Simulation summary

1. ZnAuLi2 (F-43m): phonons alone in PBEsol, at 300 K electron mean free path λ (300 K) 10.2 nm
2. tetragonal WSi2: phonons alone in PBEsol, at 300 K electron mean free path λ (300 K) 45.7 nm
3. Be2Zr (P6_3/mmc): phonons alone in PBEsol, at 300 K electron mean free path λ (300 K) 7.9 nm
4. NaCl-type LaTe: phonons alone in PBEsol, at 300 K electron mean free path λ (300 K) 6.1 nm
5. AlTcSc2 (Fm-3m): phonons alone in r²SCAN, at 300 K electron mean free path λ (300 K) 8.3 nm
6. Sn2NaP2 (R-3m): phonons alone in PBEsol, at 300 K electron mean free path λ (300 K) 4.0 nm
7. B2 ThTe: phonons alone in r²SCAN, at 300 K electron mean free path λ (300 K) 26.0 nm
8. Sc2InC (P63/mmc): phonons alone in PBEsol, at 300 K electron mean free path λ (300 K) 9.2 nm
9. FeSi-type RhGe: phonons alone in PBEsol, at 300 K electron mean free path λ (300 K) 12.6 nm
10. C15 Rh2Lu: phonons alone in PBEsol, at 300 K electron mean free path λ (300 K) 5.8 nm
11. La2Cd3Sn (P3m1): phonons alone in PBEsol, at 300 K electron mean free path λ (300 K) 16.4 nm
12. PbNbSe2 (P63/mmc): phonons alone in r²SCAN, at 300 K electron mean free path λ (300 K) 7.1 nm
13. TaMoTc2 (Fm-3m): phonons alone in r²SCAN, at 300 K electron mean free path λ (300 K) 4.6 nm
14. AlZnLi2 (F-43m): phonons alone in PBEsol, at 300 K electron mean free path λ (300 K) 18.5 nm
15. Ta2TlSe4 (P-3m1): phonons alone in PBEsol, at 300 K electron mean free path λ (300 K) 2.8 nm
16. GaNbTiC (P6_3mc): phonons alone in PBEsol, at 300 K electron mean free path λ (300 K) 11.1 nm
17. BiSc (P6_3/mmc): phonons alone in PBEsol, at 300 K electron mean free path λ (300 K) 21.2 nm
18. LaCa2N2 (P-3m1): phonons alone in PBEsol, at 300 K electron mean free path λ (300 K) 21.7 nm
19. Rh3LuC (Pm-3m): phonons alone in PBEsol, at 300 K electron mean free path λ (300 K) 56.4 nm
20. Pt2PdMg3 (P4/mmm): phonons alone in PBEsol, at 300 K electron mean free path λ (300 K) 46.7 nm
21. YTe2 (P4/nmm): phonons alone in PBEsol, at 300 K electron mean free path λ (300 K) 11.1 nm
22. Cd2PtLa (Cmcm): phonons alone in PBEsol, at 300 K electron mean free path λ (300 K) 8.4 nm
23. RuLaBH (P4/nmm): phonons alone in PBEsol, at 300 K electron mean free path λ (300 K) 1.6 nm
24. rock-salt YS: phonons alone in PBEsol, at 300 K electron mean free path λ (300 K) 5.3 nm
25. LiMgPt2 (P-6m2): phonons alone in PBEsol, at 300 K electron mean free path λ (300 K) 15.8 nm
26. LiPdBi (F-43m): phonons alone in PBEsol, at 300 K electron mean free path λ (300 K) 7.4 nm
27. AcAl2Si2 (P-3m1): phonons alone in PBEsol, at 300 K electron mean free path λ (300 K) 10.2 nm
28. NiAs-type NbS: phonons alone in PBEsol, at 300 K electron mean free path λ (300 K) 2.5 nm
29. In4PtIrLi (P4/mmm): phonons alone in PBEsol, at 300 K electron mean free path λ (300 K) 11.8 nm
30. anti-NiAs-type NbN: phonons alone in PBEsol, at 300 K electron mean free path λ (300 K) 15.5 nm
31. BiCdPt (F-43m): phonons alone in PBEsol, at 300 K electron mean free path λ (300 K) 12.1 nm
32. Pt2Sr2Li (Immm): phonons alone in PBEsol, at 300 K electron mean free path λ (300 K) 17.7 nm